DFT results

We ran DFT (r2SCAN) on the (10-10) face of D019 AlTi3 (2 Ti termination above TiAl) and found that its outward relaxation of surface Ti atoms relative to the slab center is -0.08 Å.
When the (010) face of SnHgAg2Te2Se2 (space group No. 42) (a half-occupied layer of Ag2Te2 termination above HgSnSe2) is calculated with r2SCAN+rVV10, the outward relaxation of surface Te atoms relative to the slab center is 0.27 Å and the outward relaxation of surface Ag atoms relative to the slab center is -1.11 Å.
When the (100) face of bcc Au (a half-occupied layer of Au termination above Au) is calculated with DFT (r2SCAN), the outward relaxation of surface Au atoms relative to the slab center is -0.42 Å.
When the (100) face of ZrHfO4 (space group No. 65) (O termination above HfZrO2) is calculated with DFT (r2SCAN), the outward relaxation of surface O atoms relative to the slab center is 0.03 Å.
We ran DFT (r2SCAN) on the (01-1) face of Nb3InLiCl9 (space group No. 2) (Cl termination above Cl, Cl and Li) and found that its outward relaxation of surface Cl atoms relative to the slab center is 0.02 Å.
When the (001) face of Au2YSi2 (space group No. 139) (a half-occupied layer of Au termination above Si) is calculated with DFT (r2SCAN), the outward relaxation of surface Au atoms relative to the slab center is -0.56 Å.
We ran DFT (r2SCAN) on the (101) surface of ZrTi2Al4 (space group I4/mmm) (ending in 2 Al over Ti) and found that its outward relaxation of surface Al atoms relative to the slab center is -0.09 Å.
When the (10-1) face of SnAg2SrSe2S2 (space group No. 5) (SeS termination above Ag) is calculated with r2SCAN+rVV10, the outward relaxation of surface S atoms relative to the slab center is 0.03 Å and the outward relaxation of surface Se atoms relative to the slab center is 0.10 Å.
When the (110) surface of Ru2NbAl (space group Fm-3m) (ending in Ru2NbAl over Ru2NbAl) is calculated with DFT (r2SCAN), the outward relaxation of surface Ru atoms relative to the slab center is -0.13 Å, the outward relaxation of surface Nb atoms relative to the slab center is -0.02 Å and the outward relaxation of surface Al atoms relative to the slab center is 0.09 Å.
When the (10-1) face of BiAlB2O6 (space group No. 5) (O termination above O) is calculated with DFT (r2SCAN), the outward relaxation of surface O atoms relative to the slab center is -0.56 Å.
When the (110) face of V5Ge3 (space group No. 140) (a half-occupied layer of Ge termination above 2 V) is calculated with DFT (r2SCAN), the outward relaxation of surface Ge atoms relative to the slab center is -0.04 Å.
When the (010) face of Ti3Zr2Pb5O15 (space group No. 25) (a half-occupied layer of PbO termination above ZrO2, PbO and TiO2) is calculated with DFT (r2SCAN), the outward relaxation of surface Pb atoms relative to the slab center is -0.26 Å and the outward relaxation of surface O atoms relative to the slab center is -0.12 Å.
When the (311) surface of BaLu2O4 (space group Fd-3m) (ending in half a plane of Lu over 2 O) is calculated with DFT (r2SCAN), the outward relaxation of surface Lu atoms relative to the slab center is -0.07 Å.
When the (10-1) face of C24H28B2CaN16O2 (space group No. 2) (H termination above H and HN) is calculated with r2SCAN+rVV10, the outward relaxation of surface H atoms relative to the slab center is 0.07 Å.
When the (010) face of double perovskite OsSm2LiO6 (O termination above O) is calculated with DFT (r2SCAN), the outward relaxation of surface O atoms relative to the slab center is -0.15 Å.
We ran r2SCAN+rVV10 on the (010) face of BiSr2GeS5 (space group No. 36) (S termination above Bi) and found that its outward relaxation of surface S atoms relative to the slab center is -0.15 Å.